Simulation summary

We ran PBE on the (11-20) surface of CoAuIn2Al2 (R-3m) (4.2 Å film) and found that its surface energy is 0.90 J/m^2.

We ran PET-OMat-S (machine-learned potential) on WSiC$_2$(11$\bar{2}$0) surface (P3m1) (7.7 Å film) and found that its surface energy is 2.02 J/m^2.

We ran MACE-MPA-0+D3(BJ) (machine-learned potential) on SnSiO$_4$(100) surface (P$\bar{4}$2$_1$m) (8.9 Å film) and found that its surface energy is 1.27 J/m^2.

When InAl$_2$N$_3$(11$\bar{2}$0) surface (P3m1) (8.1 Å film) is calculated with PET-OMat-S (machine-learned potential), the surface energy is 1.54 J/m^2.

We ran PBEsol on hexagonal close-packed germanium(0001) surface (5.0 Å film) and found that its surface energy is 0.35 J/m^2. In the lab, Ge (Fd-3m) shows a surface energy of 1.06 J/m² ({111} implied).

When Pb$_5$Se$_4$Te(110) surface (C2/m) (8.2 Å film) is calculated with r2SCAN (remark: doubtful: it includes the strain energy of another functional's geometry), the surface energy is 0.40 J/m^2.

When Li$_2$FeNiO$_4$(100) surface (I$\bar{4}$m2) (5.9 Å film) is calculated with PET-OMat-S (machine-learned potential), the surface energy is 0.65 J/m^2.

When the (10-10) surface of Li3N (P6/mmm) (9.4 Å film) is calculated with PBEsol, the surface energy is 0.57 J/m^2.

When HfTiN$_2$(110) surface (P4/mmm) (8.7 Å film) is calculated with PBEsol (remark: doubtful: it includes the strain energy of another functional's geometry), the surface energy is 1.59 J/m^2.

When Mg$_5$Ge(10$\bar{1}$0) surface (R32) (7.8 Å film) is calculated with PBEsol (remark: doubtful: it includes the strain energy of another functional's geometry), the surface energy is 0.66 J/m^2.

When Mg$_2$SnSiN$_4$(100) surface (I$\bar{4}$) (4.7 Å film) is calculated with PBE+D3 (remark: doubtful: it includes the strain energy of another functional's geometry), the surface energy is 1.83 J/m^2.

When InGa$_2$AsSb$_2$(11$\bar{2}$0) surface (P3m1) (4.4 Å film) is calculated with r2SCAN+D4 (remark: doubtful: it includes the strain energy of another functional's geometry), the surface energy is 0.46 J/m^2.

We ran revPBE on CuSn$_4$(110) surface (Ccce) (5.6 Å film) (remark: doubtful: it includes the strain energy of another functional's geometry) and found that its surface energy is 0.26 J/m^2.

We ran PBE on ferroelectric orthorhombic zirconium oxide(100) surface (10.6 Å film) and found that its surface energy is 1.10 J/m^2. Experiment gives ZrO2 (monoclinic, P21/c) a mean surface energy of 2.9 J/m² (surface enthalpy, hydrated surface, averaged over facets, calorimetry on nanoparticles).

We ran r2SCAN on the (11-20) surface of Ca3S2Se (P-6m2) (10.0 Å film) and found that its surface energy is 0.87 J/m^2.

When InAlPAs(11$\bar{2}$0) surface (R3m) (6.1 Å film) is calculated with PET-OMat-S (machine-learned potential), the surface energy is 0.67 J/m^2.

When Mg$_4$SeTe$_3$(11$\bar{2}$0) surface (P3m1) (4.5 Å film) is calculated with PBE, the surface energy is 0.26 J/m^2.

When columbite titanium(IV) oxide(001) surface (4.9 Å film) is calculated with Buckingham (force field), the surface energy is 1.77 J/m^2. Experiment gives TiO2 (rutile, P42/mnm) a mean surface energy of 2.2 J/m² (calorimetry).

We ran PBEsol on NbNi$_2$In(110) surface (P4/mmm) (8.9 Å film) and found that its surface energy is 1.44 J/m^2.

When lithium nitride hydride(001) surface (I4$_1$/a) (9.8 Å film) is calculated with PBEsol, the surface energy is 0.88 J/m^2.

When the (10-10) surface of MoRe (R-3m) (4.0 Å film) is calculated with PET-OMat-S (machine-learned potential), the surface energy is 2.80 J/m^2.

We ran WC on the (010) surface of TiMo (Cmmm) (9.3 Å film) (remark: doubtful: it includes the strain energy of another functional's geometry) and found that its surface energy is 2.35 J/m^2.

When the (100) surface of Ga3SbS4 (I4/mmm) (5.5 Å film) is calculated with PBE, the surface energy is 0.12 J/m^2.

When Ga$_3$AlN$_4$(010) surface (Cm) (4.7 Å film) is calculated with MACE-MPA-0 (machine-learned potential), the surface energy is 1.76 J/m^2.